Computed values

HISS predicts that the (10-10) surface plane of TlBaSb in P6_3mc, #186 (12.6 Å thick film) has a theoretical band gap of 0.66 eV.